Simulation summary

formula & space group & case & functional & remark & ⁹¹Zr quadrupole coupling constant C$_Q$ [MHz] \\
\hline
monoclinic zirconia & P2$_1$/c & carbon–carbon complex (C$_\text{O}$–C$_\text{O}$), charge +1, spin 1/2, on the O site with 3 Zr at a mean 2.09 Å and the O site with 3 Zr at a mean 2.09 Å, about C1 symmetry, nucleus: Zr with 5 O at 2.09 to 2.20 Å and 2 C at 2.24 to 2.33 Å, 2.33 Å from the atom with the most spin & PBEsol on HSE06 geometries & not checked against measurements & 32.8 \\
HZO (HfZrO$_4$) & Pc & aluminum–hydrogen complex (Al$_\text{Zr}$–H$_\text{i}$), polar orthorhombic phase, Hf and Zr in alternate (001) planes, charge -1, spin 1/2, about C1 symmetry, nucleus: Zr with 7 O at 2.09 to 2.48 Å, with the most spin & DD-PBE0 on HSE06 geometries & not checked against measurements; this charge is never the stable one & 20.9 \\